DFT results

| compound | case | theory | remark | Hirshfeld-partitioned spin magnetization on Au [μ_B] | total magnetic moment [μ_B] |
|---|---|---|---|---|---|
| one Au atom on free-standing monolayer 1T-ZrS2 with one S vacancy in the upper face | where it lands from below | r²SCAN+rVV10 | the spin state depends on the k-mesh | 0.00 | 1 |
| single Au atom on freestanding pristine monolayer PtSe2 in the 1T phase | at its final position after adsorption | r²SCAN+rVV10 | the spin state depends on the k-mesh | 0.20 | 1 |
| one Au atom on free-standing pristine monolayer 1T-HfSe2 | at its deepest site | r²SCAN+rVV10 | the spin state depends on the k-mesh | 0.00 | 1 |
| single Au atom on freestanding pristine monolayer SnS2 in the 1T phase | at its final position after adsorption | r²SCAN+rVV10 | the spin state depends on the k-mesh | 0.10 | 1 |